DFT results

r²SCAN+rVV10 run on Mg3Se4 in P21212 finished: theoretical Eg^dir = 2.01 eV
r2SCAN run on Ba2Ta3Nb12O32 in R3 (remark: the magnetic order is undecided) finished: total magnetic moment per atom = 0.02 μB/atom
r²SCAN+rVV10 run on Bi9Sb4As3 in R-3m, (01-15) slab (remark: perhaps lowered by a distortion) finished: surface formation energy = 0.36 J/m²
r2SCAN run on Ta2NbB2 in Cmmm, (311) slab finished: surface formation energy = 3.36 J/m²
r2SCAN run on CaSe in P63/mmc, (20-23) surface finished: surface formation energy = 0.71 J/m²
r²SCAN+rVV10 run on Ca5Sb2Te2 in Cmce finished: bulk elastic modulus = 40 GPa
DD-RSH-CAM run on scandium orthoaluminate in P63/mmc finished: theoretical band gap = 7.58 eV
r2SCAN run on GaCr5Se8 in C2/m finished: bulk elastic modulus = 52 GPa
r²SCANh, of the electrons alone, at long wavelengths run on TiSn7O16 in Immm finished: birefringence magnitude = 0.123, RI = 2.032
r²SCAN+rVV10 run on Na5InSe4 in Pbca finished: density ρ = 3.17 g cm⁻³, energy relative to competing phases = 29 meV/atom, cohesive energy = 3.06 eV atom⁻¹
r²SCAN+U run on dititanium trioxide in Pnma finished: theoretical Eg^dir = 0.49 eV
r2SCAN run on CrGe5Te6Se in R3m (remark: the magnetic order is undecided) finished: max. atomic moment = 3.17 μ_B, magnetisation μ0M = 0.00 T, Fermi-level spin polarization magnitude = 0.00 %, magnetic energy difference ΔE = E_other − EFM (lowest-energy other order) = -1 meV per magnetic atom
PBEsol run on Sr4Pt6O19 in I23 finished: atomic volume = 13.4 Å³/atom
r²SCAN+U run on Rb4FeCrO8 in Pmn21 (remark: the magnetic order is undecided) finished: max. atomic moment = 1.43 μ_B, magnetisation μ0M = 0.09 T, magnetic energy difference ΔE = E_other − EFM (lowest-energy other order) = 0.0 meV per magnetic atom
a model fitted to full electron-phonon transport (PBEsol, on bands fitted to HSE06's) run on HgZn2BeSe4 in I-42m, carriers: electrons finished: optimal orientation-averaged n-type S²σ from a model fitted to full e-ph matrix elements = 5.5 μW/(cm K²)
HSE06 run on Pt3As2Se9 in P31m, carriers: electrons finished: minimum direct CB1–CB2 splitting near the CBM (HSE06, up to 5 eV) = 0.04 eV, HSE06-calculated limited DOS effective mass of electrons = 1.41 m₀
r²SCAN+rVV10 run on AgAuGa2Te4 in I-4, (110) slab finished: surface formation energy = 0.36 J/m²
Boltzmann equation in PET-MAD, on a structure that the potential relaxed and DFT didn't run on Cs6K4Zn4Sn4Te17 in R3m, temperature: 300 finished: κC/(κP + κC) at 300 K (phonon BTE, ML potential) = 64.00 %, relative contribution of four-phonon processes to the scattering of heat-carrying modes at 300 K, from the Boltzmann transport equation with a machine-learned potential = 12.0 %, MFP below which phonons contribute 50% of κ_lat at 300 K (ML potential, BTE) = 8.3 nm, lattice thermal conductivity κa at 300 K (Boltzmann transport, ML potential) = 0.19 W/(m K), lattice thermal conductivity κb at 300 K from BTE calculations with an ML potential = 0.19 W/(m K), lattice contribution to the c-axis thermal conductivity at 300 K from Boltzmann transport theory with a machine learning potential (MLP) = 0.18 W/(m K)
r2SCAN run on BAsO3 in Pna21 (remark: without LO-TO splitting) finished: top zone-centre optical mode = 1399 cm^-1
r2SCAN run on Mg3Ta6O11 in P-3m1, (02-21) slab (remark: may be polar) finished: surface formation energy = 1.91 J/m²
r2SCAN run on ZrTiCN in R3m finished: total magnetic moment per atom = 0.00 μB/atom
time-dependent r²SCAN run on MnScGaS4 in Pnma finished: main EELS peak energy (TDDFT) = 19.2 eV
HSE06 run on BaGa(BO3)F2 in P63/m finished: theoretical Eg^dir = 7.65 eV
HSE06+D3 run on PtAl2Te4 in I4/m finished: theoretical Eg^dir = 2.17 eV, theoretical fundamental gap including spin–orbit effects = 1.77 eV, density ρ = 6.71 g cm⁻³, energy relative to competing phases = 117 meV/atom
TASK run on LiSnB6 in Cmce finished: theoretical difference between the minimum direct gap and the fundamental gap with the TASK functional = 0.16 eV
r²SCAN, for the best-conducting or the mean polarisation run on K2GeH2 in P-1 finished: threshold energy for interband transitions to give ε″ = 1 (most conductive or averaged polarisation) = 3.30 eV, lowest plasmon energy (best-conducting or mean polarization) = 1.52 eV
linear response in r²SCAN run on RbNb6S8 in P-6 finished: dimensionless e-ph coupling constant = 0.45
r²SCAN+rVV10 run on trifluoramine in P-1, (001) slab finished: surface formation energy = 0.09 J/m²
an independent-particle absorption spectrum (r²SCAN, shifted to G0W0's gap) run on Ta2O3Br3 in Amm2, gap: G0W0, wavelength: 589, thickness: 500 finished: theoretical absorption onset relative to the band gap = 0.31 eV, RI at 589 nm = 1.95, Δn at 589 nm = 0.185
r2SCAN run on TiVRe2 in Fm-3m finished: avg. imaginary dielectric constant from band-to-band transitions (800–2500 nm) = 29.5, average 700–1350 nm optical absorption per particle volume for a small spherical nanoparticle in water = 4.3 μm² per μm³, average 400–700 nm optical absorption per particle volume for a small spherical nanoparticle in water = 10.7 μm² per μm³
r²SCAN+U run on Fe2Al2Sb2O9 in Pbam finished: density ρ = 4.93 g cm⁻³, energy relative to competing phases = 20 meV/atom
PBEsol run on Ce2O2Se in P-3m1 finished: non-f band gap (PBEsol, valence from the Hubbard-I limit) = 1.9 eV